The (001) facet of Ti2GeSi3 in C2221, no. 20 was studied in DFT (r2SCAN), where its surface formation energy equals 1.93 J/m².
The (0001) surface of Mg2Fe3SbO9 in P63/mcm was studied in r2SCAN+U (remark: may be polar), where its surface formation energy equals 1.43 J/m².
The (001) surface of InGe2As in I-42d was studied in r2SCAN+rVV10, where its surface formation energy equals 0.73 J/m².
The (101) facet of Zn2SiO4-II was studied in DFT (r2SCAN), where its surface formation energy equals 1.15 J/m².
Within DFT (r2SCAN), the (112) facet of Fe2Ir4ZnAl in P4/mmm, no. 123 is found to have a surface formation energy of 2.46 J/m².
Within DFT (r2SCAN), the (110) surface of Mn2WSi in Fm-3m (no spin) is found to have a surface formation energy of 3.09 J/m².
Within DFT (r2SCAN), the (103) facet of ThMnAl in Imma, no. 74 is found to have a surface formation energy of 1.40 J/m².
Within DFT-PBEsol, the (100) surface of Re3Al in Pm-3n is found to have a surface formation energy of 2.40 J/m².
Within DFT (r2SCAN), the (100) surface of CaB3O4(OH)3 in P21/c is found to have a surface formation energy of 0.71 J/m².
Within DFT (r2SCAN), the (110) facet of VMo in Imma, no. 74 is found to have a surface formation energy of 3.15 J/m².
The (001) facet of GaTi2SbO8 in P2/m, no. 10 was studied in DFT (r2SCAN), where its surface formation energy equals 0.80 J/m².
The (221) surface of NaCaY2Mn2Zr2O12 in Cc was studied in DFT (r2SCAN) (remark: may be polar), where its surface formation energy equals 1.28 J/m².
The (001) facet of CuScZrS4 in Imma, no. 74 was studied in DFT (r2SCAN), where its surface formation energy equals 0.61 J/m².
The (100) facet of Zr3VPd4Pb4 in P-43m, no. 215 was studied in DFT (r2SCAN), where its surface formation energy equals 1.33 J/m².
Within r2SCAN+rVV10, the (111) facet of Cs2Sn2Se3 in P213, no. 198 is found to have a surface formation energy of 0.23 J/m².
Within DFT (r2SCAN), the (011) facet of Rb3Hg2 in Immm, no. 71 (remark: perhaps lowered by a distortion) is found to have a surface formation energy of 0.15 J/m².
Within DFT (r2SCAN), the (10-10) facet of AlSi3C3N in P3m1, no. 156 (remark: may be polar) is found to have a surface formation energy of 2.67 J/m².
Within DFT (r2SCAN), the (113) facet of Mn4IrPd3 in P4mm, no. 99 is found to have a surface formation energy of 1.83 J/m².
Within DFT (r2SCAN), the (0001) facet of Ca5Ni9 in R3m, no. 160 is found to have a surface formation energy of 1.02 J/m².
Within r2SCAN+U, the (201) facet of Mn2IF3 in C2, no. 5 is found to have a surface formation energy of 0.22 J/m².
Within r2SCAN+rVV10, the (01-12) surface of Ra2Sb2Te3 in R-3m is found to have a surface formation energy of 0.37 J/m².
The (110) facet of Mn2Pd6B in P4/mmm, no. 123 was studied in DFT (r2SCAN), where its surface formation energy equals 1.65 J/m².
The (011) surface of Zr2VCrAs2 in Pmc21 was studied in DFT (r2SCAN), where its surface formation energy equals 1.83 J/m².
The (311) facet of In4Sb3As in P-43m, no. 215 was studied in r2SCAN+rVV10, where its surface formation energy equals 0.66 J/m².